Simulation summary

tetragonal MnPd₅Si (space group P4/mmm), +3.6% biaxial strain in the (001) plane
functional: GGA-PBEsol
mean density of states in a window of roughly ±0.2 eV centred on EF: 0.337 states/eV per atom
DOS spin polarization near EF: 16.48 %
maximum site-projected spin moment: 3.858 μB
magnetocrystalline anisotropy K per atom (K > 0 for an easy axis): -0.032 meV atom⁻¹
MAE per unit volume (positive for easy-axis anisotropy): -0.338 MJ/m³
local orbital moment on the most magnetic species: 0.013 μB

tetragonal VMn₄Mo₅ (space group P4/mmm)
functional: r2SCAN meta-GGA
remark: doubtful: a missing or small moment may come from starting with too little spin, or none
mean density of states in a window of roughly ±0.2 eV centred on EF: 0.960 states/eV per atom
G_VRH: 95.64 GPa
Young's modulus (Voigt–Reuss–Hill average): 256.9 GPa
second-order elastic constant C11: 402.9 GPa
second-order elastic constant C12: 210.9 GPa
second-order elastic constant C13: 204.0 GPa

trigonal TaTi₂SiC₄ (space group P3m1), -4.5% biaxial strain in the (10-10) plane, other dimensions held
functional: GGA-PBEsol
mean density of states in a window of roughly ±0.2 eV centred on EF: 0.265 states/eV per atom
strain energy: 74.45 meV atom⁻¹
direction-averaged in-plane stress σip (positive for tension): -23.06 GPa

rhombohedral Ru₃Mo₂C₂N₃ (space group R3m), at 16 GPa
functional: DFT-LDA
remark: doubtful: the average over energy may be far from the value at the Fermi level itself, and can even change the other way
mean density of states in a window of roughly ±0.2 eV centred on EF: 0.484 states/eV per atom

RhAs (space group P63/mmc), on the lattice of CoAs
functional: GGA-PBEsol
mean density of states in a window of roughly ±0.2 eV centred on EF: 0.430 states/eV per atom
average electron speed at the Fermi level: 7.548 10⁵ m/s

tetragonal TbMnSb₂ (space group P4/nmm)
functional: HISS
mean density of states in a window of roughly ±0.2 eV centred on EF: 0.310 states/eV per atom
DOS spin polarization near EF: 30.76 %
maximum site-projected spin moment: 6.178 μB

orthorhombic TaW₇ (space group Cmmm)
functional: GAM
mean density of states in a window of roughly ±0.2 eV centred on EF: 0.320 states/eV per atom
E − E(Immm): 1.72 meV atom⁻¹

tetragonal MnFe₃Pd (space group I4mm)
functional: TASK
mean density of states in a window of roughly ±0.2 eV centred on EF: 0.466 states/eV per atom
DOS spin polarization near EF: -49.93 %
maximum site-projected spin moment: 3.764 μB